With PET-OMAD-S (machine-learned potential), we obtain for InAl2P3 (Imm2) (remark: without LO-TO splitting) a highest Γ-point phonon frequency of 433 1/cm. Calculations on Ni1 Si1 Sr1 (#129) (under biaxial strain of +1% in the (001) plane, other dimensions fixed) with DFT (PBEsol) yield a lowest ω<sub>opt</sub>(Γ) (< 0 if imaginary) of 81.71 1/cm. With r2SCAN+SOC, we obtain for Ba2 Hf1 Se4 (#139) a heat of formation of -2.04 eV atom⁻¹. With DFT (PBEsol), we obtain for Rb1 Sb1 Zn1 (#187) a hole effective mass (harmonic mean over directions) of 0.117 m_e, a shear modulus (VRH average) of 18.65 GPa, a VRH Young's modulus of 45.82 GPa, a single-crystal elastic constant C11 of 82.85 GPa and a single-crystal elastic constant C12 of 26.98 GPa.